We ran WC on Cu3AuAg2Zn8 in No. 6 (remark: doubtful: it includes the strain energy of another functional's geometry) and found that its alloy formation enthalpy from the R-3m parent compounds Au2AgZn4 and Cu2AgZn4 is 37.16 meV per atom.